DFT results

* gaseous In(MeCp), name: (methylcyclopentadienyl)indium: ωB97X-D3(BJ) zero-point vibrational energy 3.028 eV
* gaseous SnMe3(dmae)⁺, doublet, cation of: (2-dimethylaminoethoxo)trimethyltin: ωB97X-D3(BJ) zero-point vibrational energy 6.868 eV
* gaseous GaMe2(hfac), name: (hexafluoroacetylacetonato)dimethylgallium: ωB97X-D3(BJ) zero-point vibrational energy 3.823 eV
* gaseous GeH2Me2⁺, doublet, cation of: dimethylgermane: ωB97X-D3(BJ) zero-point vibrational energy 2.340 eV
* gaseous NFCl2, name: dichlorofluoroamine: ωB97X-D3(BJ) zero-point vibrational energy 0.217 eV
* gaseous MoI3⁺, triplet, cation of: molybdenum triiodide: ωB97X-D3(BJ) zero-point vibrational energy 0.059 eV
* gaseous C2F5Br⁺, doublet, cation of: bromopentafluoroethane: ωB97X-D3(BJ) zero-point vibrational energy 0.727 eV, lowest vibrational frequency in the harmonic approximation 41 cm⁻¹, highest vibrational frequency in the harmonic approximation 1420 cm⁻¹
* gaseous SnS2, name: tin disulfide: ωB97X-D3(BJ) zero-point vibrational energy 0.079 eV